First-principles data

Fe5CoRh2 (space group I4/mmm)
functional: DFT-LDA
magnetic moment: 2.16 μB per atom

NbMnIrAl (space group F-43m), (110) surface, 4.3 Å film
functional: DFT (PBEsol)
magnetic moment: 0.46 μB per atom

HfMnIrRh (space group F-43m), (110) surface, 4.4 Å film
functional: HISS
magnetic moment: 1.20 μB per atom

Mg2Y4MnCrB2 (space group I4/mmm)
functional: DFT-LDA
magnetic moment: 0.44 μB per atom